formula & system & method & remark & reaction energy with the products still adsorbed, referenced to the separated reactants [eV] \\
\hline
amorphous HfO$_{2}$ surface with an OH density of 6.7 nm⁻² & reaction HfCl4 → HfCl3* + Cl* at a full inhibitor layer of 1,2,4-triazole (bound by triazole + OH* → C2H2N3* + H2O; 4.2 per nm²), less one molecule per cell,, supercell area of 1.19 nm² & optB88-vdW//r²SCAN+rVV10 & not checked against measurements; one patch of a glass that a learned potential made & -1.49 \\
bare TiN(100) & reaction Y(MeCp)3 → Y(MeCp)2* + MeCp* (Y(MeCp)3 = tris(methylcyclopentadienyl)yttrium), 1.16 nm² cell & rev-vdW-DF2//r²SCAN+rVV10 & not checked against measurements; the path was followed in a higher electronic state & -1.04 \\